Calculated properties

RPBE gives a 3-atom Au cluster on bare RuAl(110) (unreacted with the surface) (remark: the same calculation in r2SCAN+rVV10 missed its lab check) an energy difference between heaped or upright and flat-lying structures (former minus latter) of 0.65 eV.